First-principles data

formula & case & functional & remark & result \\
\hline
amorphous AlF$_3$ & ligand transfer F* + Zn(C2H5)2 → C2H5* + ZnF(C2H5), which hands C2H5 to a top Al atom (originally bonded to 5 F), 1.39 nm² cell & ωB97M-V//r2SCAN+rVV10 & not checked against measurements; one site of one small amorphous model & lowest bound-state energy found, referenced to the separated reactants -1.49 eV; ΔE from the most strongly bound state found to the isolated products 2.14 eV \\
(0001) LaF$_3$ surface & ligand transfer F* + SiHCl3 → Cl* + SiHFCl2, which hands Cl to a top La atom (originally bonded to 9 F), 1.33 nm² cell & rev-vdW-DF2//r2SCAN+rVV10 & not checked against measurements & lowest bound-state energy found, referenced to the separated reactants -1.12 eV \\
GaN(0001) with F at three quarters of a monolayer relative to the top Ga layer & ligand transfer F* + SiHCl(CH3)2 → Cl* + SiHF(CH3)2, which hands Cl to a top Ga atom (originally bonded to 3 N and 3 F), 1.40 nm² cell & HSE06-D3(BJ)//r2SCAN+rVV10 & not checked against measurements; the polar slab has an unscreened field & lowest bound-state energy found, referenced to the separated reactants -2.34 eV \\
5-fold site on the ScF$_3$(100) surface & ligand transfer F* + AlCl(CH3)2 → Cl* + AlF(CH3)2, which hands Cl to a top Sc atom (originally bonded to 5 F; already with 1 Cl in place of as many F), 1.62 nm² cell & RPBE//r2SCAN+rVV10 & not checked against measurements & lowest bound-state energy found, referenced to the separated reactants -1.05 eV \\
fluorinated m-HfO$_2$($\bar{1}$11) with 18.3 F/nm² & ligand transfer F* + AlCl3 → Cl* + AlFCl2, which hands Cl to a top Hf atom (originally bonded to 5 F and 3 O), 1.31 nm² cell & ωB97M-V//r2SCAN+rVV10 & not checked against measurements; the starting site has a lower form; the surface is metastable, as it has a lower form & lowest bound-state energy found, referenced to the separated reactants -1.81 eV \\
fluorinated α-Al2O3(0001), with 10.2 F per nm² & ligand transfer F* + AlCl(CH3)2 → CH3* + AlFCl(CH3), which hands CH3 to a top Al atom (originally bonded to 2 O and 2 F), 1.37 nm² cell & r2SCAN+rVV10 & not checked against measurements; the starting site has a lower form & lowest bound-state energy found, referenced to the separated reactants -2.20 eV; ΔE from the most strongly bound state found to the isolated products 1.93 eV \\
surface-fluorinated β-Ga$_2$O$_3$(010), 11.6 F nm⁻² & ligand transfer F* + AlCl3 → Cl* + AlFCl2, which hands Cl to a top Ga atom (originally bonded to 3 F and 2 O), 1.37 nm² cell & rev-vdW-DF2//r2SCAN+rVV10 & not checked against measurements; the surface is metastable, as it has a lower form & lowest bound-state energy found, referenced to the separated reactants -2.75 eV; ΔE from the most strongly bound state found to the isolated products 2.13 eV \\
(10$\bar{1}$0) surface of fluorinated wurtzite-type ZnO, 11.9 F atoms/nm² & ligand transfer F* + SiCl3(CH3) → Cl* + SiFCl2(CH3), which hands Cl to a top Zn atom (originally bonded to 4 F and 1 O), 1.34 nm² cell & RPBE//r2SCAN+rVV10 & not checked against measurements; the surface is metastable, as it has a lower form & lowest bound-state energy found, referenced to the separated reactants -0.38 eV; ΔE from the most strongly bound state found to the isolated products -0.49 eV \\
GaF3(01-12) at its fivefold site & ligand transfer F* + TiCl4 → Cl* + TiFCl3, which hands Cl to a top Ga atom (originally bonded to 5 F), 2.01 nm² cell & rev-vdW-DF2//r2SCAN+rVV10 & not checked against measurements & lowest bound-state energy found, referenced to the separated reactants -1.67 eV \\
LiF(100) & ligand transfer F* + BFCl2 → Cl* + BF2Cl, which hands Cl to a top Li atom (originally bonded to 5 F), 1.18 nm² cell & ωB97M-V//r2SCAN+rVV10 & not checked against measurements & lowest bound-state energy found, referenced to the separated reactants -1.24 eV; ΔE from the most strongly bound state found to the isolated products 0.85 eV \\
fluorinated bixbyite In2O3(111), with 3.4 F per nm² & ligand transfer F* + BCl3 → Cl* + BFCl2, which hands Cl to a top In atom (originally bonded to 3 O and 3 F), 1.78 nm² cell & rev-vdW-DF2//r2SCAN+rVV10 & not checked against measurements & lowest bound-state energy found, referenced to the separated reactants -2.54 eV; ΔE from the most strongly bound state found to the isolated products 1.62 eV \\